Simulation summary

We ran DFT (PBEsol) on layered NiLiO₂ in No. 166 (ε_biax = +3.6% in the (0001) plane) and found that its net moment is 0.2 μB/atom.
When face-centered cubic Co is calculated with DFT-LDA, the net moment is 1.6 μB/atom. In experiments on it, the saturation moment per atom is 1.7 μB (fcc, bulk phase value).
When ZnCdEuP₂ in No. 156 ((112̄0) in-plane biaxial strain of +3%, no out-of-plane cell relaxation) is calculated with PW91, the net moment is 1.4 μB/atom.
We ran DFT (r2SCAN) on NiNa₃K₂O₄ in No. 31 and found that its net moment is 0.0 μB/atom.